Computed values

When the Ag_Si defect in quartz (SiO2) in P3_221, trigonal (charge -2, spin 1/2, about C2 symmetry, nucleus: Ag with 4 O at 1.98 to 2.19 Å, part of the defect and with the most spin) is calculated with HSE06 hybrid DFT (remark: transition-metal guests' couplings missed their lab check; the orbital term is left out, and may be large), the principal ¹⁰⁷Ag hyperfine value (smallest in size) is -0.84 MHz, the principal ¹⁰⁷Ag hyperfine value (middle in size) is 9.65 MHz, the principal ¹⁰⁷Ag hyperfine value (largest in size) is -111 MHz and the core-polarization part of the isotropic ¹⁰⁷Ag hyperfine coupling is 19.8 MHz.
We ran HSE06 hybrid DFT on the Ag_Ga defect in indium gallium zinc oxide (InGaZnO4) in P2/m, monoclinic (Ga and Zn ordered in rows, charge -1, spin 1/2, about Cs symmetry, nucleus: Ag with 5 O at 2.09 to 2.23 Å, part of the defect and with the most spin) (remark: transition-metal guests' couplings missed their lab check; the orbital term is left out, and may be large) and found that its principal ¹⁰⁷Ag hyperfine value (smallest in size) is 15.8 MHz, its principal ¹⁰⁷Ag hyperfine value (middle in size) is 120 MHz, its principal ¹⁰⁷Ag hyperfine value (largest in size) is 128 MHz and its core-polarization part of the isotropic ¹⁰⁷Ag hyperfine coupling is 20.1 MHz.